{"formula": "Ga6P3As2Sb", "sg": "No. 25", "case": "neutral vacancy on the gallium sublattice (VGa) (site 3 of 6), 24 atoms/cell", "xc": "r2SCAN", "mean outward shift of the defect site's first shell of neighbours [Å]": -0.034, "largest shift of a host atom [Å]": 0.180}
{"formula": "tungsten nitride (W2N3)", "sg": "No. 8", "case": "neutral vacancy on the nitrogen sublattice (VN) (site 2 of 4), 30 atoms/cell", "xc": "r2SCAN", "mean outward shift of the defect site's first shell of neighbours [Å]": 0.036, "largest shift of a host atom [Å]": 0.100}
{"formula": "Zr2CoNi3Si4", "sg": "P-4m2", "case": "neutral Ni-on-Co antisite, 40-atom cell", "xc": "PBEsol", "mean outward shift of the defect site's first shell of neighbours [Å]": 0.011, "largest shift of a host atom [Å]": 0.012}
{"formula": "magnesium tin antimonide (MgSnSb)", "sg": "No. 1", "case": "neutral vacancy on the magnesium sublattice (VMg) (site 1 of 2), 24 atoms/cell", "xc": "PBEsol", "mean outward shift of the defect site's first shell of neighbours [Å]": -0.228, "largest shift of a host atom [Å]": 0.401}